Simulation summary

SevenNet-0 (machine-learned potential) run on ThSbS (P4/nmm, #129), with the lattice vectors of ThSbSe finished: lowest optical phonon at the zone centre (negative if imaginary) = 30.77 cm⁻¹
PBEsol run on Sn2Ge3S2Te3 (Cm), -1.6% uniaxial strain along [010] finished: volume = 25.0 Å³ per atom
PBE run on ordered Cd0.4Zn0.6Se0.4Te0.6 (R3m, #160) finished: elastic constant C33 = 80.16 GPa, elastic constant C44 = 16.22 GPa, Poisson's ratio (Hill average) = 0.311, longitudinal speed of sound in a polycrystal = 3.542 km/s, transverse speed of sound in a polycrystal = 1.853 km/s, elastic Debye temperature = 199.5 K
PBE run on RuCo6Ni (Pm, #6) finished: computed band gap = 0.00 eV
PBEsol run on D022 titanium trialuminide finished: volume = 15.6 Å³ per atom
PET-OMat-S (machine-learned potential) run on ordered Ta0.5Nb0.5P (Imm2, #44), (010)-plane biaxial strain: +1% finished: volume = 16.2 Å³ per atom
PBEsol run on Ru3Ni (Pmmm, #47), (001)-plane biaxial strain: -1% finished: longest distance from Ni to its first shell of neighbours = 2.615 Å, strain normal to the (001) plane = 0.688 %
PBEsol run on Pb3In2O6 (I4/mmm) finished: volume = 15.9 Å³ per atom
MACE-MPA-0 (machine-learned potential) run on K2PbF4 (I4/mmm, #139) finished: volume = 23.4 Å³ per atom
rev-vdW-DF2 run on ordered Sn0.75Ge0.25O (Cm, #8), uniaxially strained by -1% along [001] finished: longest distance from O to its first shell of neighbours = 2.278 Å, mean transverse strain = 0.092 %
HSE06@PBE run on Li6NBr3 (I4/m), started as Cm finished: computed smallest direct gap = 3.502 eV
rev-vdW-DF2 run on Mn2AsCl (P4mm, #99) finished: density of states within about 0.4 eV of the Fermi level = 0.371 states/eV per atom, largest spin moment on one atom = 3.453 μB
PBE run on SrAl6ZrO12 (C2), -2% biaxial strain in the (100) plane finished: computed smallest direct gap = 3.581 eV
PBEsol run on WVO4 (Cmmm, #65), (001)-plane biaxial strain: +1% finished: density of states within about 0.2 eV of the Fermi level = 0.540 states/eV per atom
r2SCAN run on CsBiRe2O8 (P-3m1, #164), (0001)-plane biaxial strain: -3% finished: volume = 21.5 Å³ per atom
PBEsol run on Hf5SiN8 (F-43m, #216) finished: density = 10.07 g/cm³, mean distance to the nearest neighbour = 1.995 Å, lattice constant a = 8.800 Å, mean distance from the Hf site to its first shell of neighbours = 2.159 Å
PBE run on Mg2TiSiO6 (R3, #146), uniaxially strained by -2% along [1-100] finished: computed band gap = 3.37 eV
RPBE run on LiZn (Pm-3m) finished: formation energy = -0.12 eV per atom
PBEsol run on B2 FeCo (Pm-3m, #221) finished: elastic Debye temperature = 504.5 K
rVV10 run on Sn2SSe (Pmc21) finished: shear modulus (Hill average) = 16.48 GPa, Young's modulus (Hill average) = 41.77 GPa, Poisson's ratio (Hill average) = 0.268
LDA run on TiGe3C4 (P3m1, #156), with the lattice vectors of TiSi3C4 finished: mean distance to the nearest neighbour = 1.902 Å, mean distance from the Ge site to its 4 nearest neighbours = 1.907 Å
PBE run on CoPdNi (P3m1, #156) finished: magnetic moment = 0.93 μB per atom
PET-OMat-S (machine-learned potential) run on MoSn2 (P6222, #180) finished: formation energy = 0.21 eV per atom
MACE-MPA-0 (machine-learned potential) run on perovskite yttrium scandate finished: volume = 12.5 Å³ per atom